We ran HSE06 ΔSCF on r²SCAN geometries on the lithium-scandium pair (Li_i–Sc_Hf) in monoclinic HfO2 (P2_1/c) (charge 0, atom: Li with 5 O at 1.85 to 2.09 Å, 1 Sc at 2.36 Å and 1 Hf at 2.63 Å, part of the defect) (remark: such values missed their lab check, which had only other elements) and found that its Li 1s XPS chemical shift vs. Li on the Hf site (q = -3) is 0.91 eV.
We ran r²SCAN ΔSCF on the oxygen-lithium pair (O_N–Li_Al) in AlN (charge -1, atom: Li with 3 N at 1.98 to 2.01 Å and 1 O at 2.18 Å, part of the defect) (remark: such values missed their lab check, which had only other elements) and found that its Li 1s XPS chemical shift vs. Li on the Al site (q = -2) is 1.10 eV, its Li 1s BE shift due to initial-state effects, relative to the Li-on-Al defect at q = -2 is 1.01 eV and its final-state contribution to the Li 1s core-level shift relative to Li on the Al site in charge state -2 is 0.09 eV.
When the lithium-carbon pair (Li_i–C_O) in alpha-quartz SiO2 (charge -1, atom: Li with 4 O at 1.76 to 2.19 Å, part of the defect) is calculated with HSE06 ΔSCF on r²SCAN geometries (remark: such values missed their lab check, which had only other elements), the Li 1s XPS chemical shift vs. interstitial Li (q = +1) is -2.96 eV.